formula  theory  remark  ΔE_el for the reaction [eV]  free energy change of the reaction at 200 °C, 1 bar of each gas [eV]  free energy change of the reaction at 300 °C, 1 bar of each gas [eV]  free energy change of the reaction at 400 °C, 1 bar of each gas [eV]
Ru(s) formation from Ru(PF3)5(g) and 15 H2(g) with 5 PH3(g) and 15 HF(g) as by-products  RPBE//rev-vdW-DF2  this method missed its lab check, putting depositions too far uphill  6.67  3.22  2.31  1.43
reaction MoH2Cp2(g) + 4 CH3OH(g) → Mo(s) + 5 C2H4(g) + 4 HCHO(g)  RPBE//rev-vdW-DF2  this method missed its lab check, putting depositions too far uphill  3.33  -0.30  -0.96  -1.62